First-principles data

(100)-oriented BaNb₂O₆ surface (Pbam), t_film = 9.1 Å | PBEsol | ionization energy 5.93 eV
rock-salt InSe (Fm-3m), (001) surface, 17.4 Å film | TASK | density of states within about 0.2 eV of the Fermi level 0.386 states/eV per atom
TiSn₃SSe₇ (Pm), substitutional arsenic impurity at the selenium site (AsSe) (site 3 of 7), 1 out of 14 | r2SCAN+D3(BJ) | substitution energy 1.71 eV
TaRh (Pmma) | SevenNet-0 (machine-learned potential) (remark: without LO-TO splitting) | highest zone-center phonon frequency 152 cm-1